Calculations on Rh5Ta [Cmmm, orthorhombic] with DFT (PBEsol) yield a volume of 14.0 Å3/atom.

Calculations on Sr3Mg2Ag2Sb4 [P-3m1] with PET-MAD-S 1.6 (machine-learned potential) yield a ΔHf of -0.91 eV atom⁻¹.

Calculations on USb2 [Pnma, orthorhombic] with hybrid DFT (HSE06) yield a net magnetic moment μ of 0.69 μB/atom.

With PET-OMAD-S (machine-learned potential), we obtain for Cu2CaSe2 [P-3m1, trigonal] a G_VRH of 17.62 GPa, an E_VRH of 48.74 GPa, a C11 of 121.7 GPa, a C12 of 50.73 GPa, a C13 of 41.88 GPa and a C33 of 114.8 GPa.

Calculations on ordered CdS0.2Se0.8 [I4/m, tetragonal] with hybrid DFT (HSE06) (remark: doubtful: it includes the strain energy of another functional's geometry) yield a ΔHf of -0.59 eV atom⁻¹.

Calculations on SnPd4Ag [F-43m, cubic] with rMS-RPBEl yield a computed band gap of 0.00 eV.

With DFT (PBEsol), we obtain for Co6RhAg3 [P3m1, trigonal] (with the lattice vectors of Ir3RhCo6) a net magnetic moment μ of 1.00 μB/atom.

With MEAM (force field), we obtain for Co3Ni4 [I4/mmm] (+2.4% uniaxial strain along [001]) a strain energy Es of 3.295 meV atom⁻¹ and a uniaxial tensile stress (negative in compression) of 4.029 GPa.

Calculations on InAcOS2 [P4/nmm, tetragonal] with SCAN+rVV10 (remark: doubtful: it includes the strain energy of another functional's geometry) yield a ΔHf of -2.14 eV atom⁻¹.

Calculations on ScHSSe [Cmc2_1, orthorhombic] (+3% (010) biaxial strain) with HSEsol yield a computed min. direct gap of 2.407 eV and a median of the energy distribution of optical transitions of 5.937 eV.

With BEEF-vdW, we obtain for AlGaMn [P4_2/mmc, tetragonal] an average DOS within approximately ±0.2 eV of the Fermi level of 0.429 states/eV per atom, a spin polarization near the Fermi level of -9.39 %, a G_VRH of 66.82 GPa, an E_VRH of 163.3 GPa, a C11 of 220.9 GPa and a C12 of -3.97 GPa.

Calculations on WZrAg2O6 [R3, rhombohedral] with hybrid DFT (HSE06) yield a computed band gap of 3.69 eV.